Simulation summary

| Compound | System | Method | Remark | Isotropic hf interaction constant a of ⁶⁹Ga [MHz] | Dipolar hyperfine coupling T(⁶⁹Ga) (A∥ = A_iso + 2T) [MHz] |
|---|---|---|---|---|---|
| β-Ga2O3 | complex formed by Zr on the Ga site and a native O interstitial, charge 0, spin 1/2, on the Ga site with 6 O at a mean 2.00 Å, about C1 symmetry, nucleus: Ga with 6 O at 1.86 to 2.18 Å, 3.35 Å from the atom with the most spin | HSE06 hybrid DFT | this charge is never the stable one; the isotropic part lacks core polarization | -29.7 | 0.91 |
| GaN | Rh on the Ga site, charge +1, spin 1/2, about C1 symmetry, nucleus: Ga with 4 N at 1.93 to 1.99 Å, 3.24 Å from the atom with the most spin | PBEsol on HSE06 geometries | the isotropic part lacks core polarization | 37.8 | 2.41 |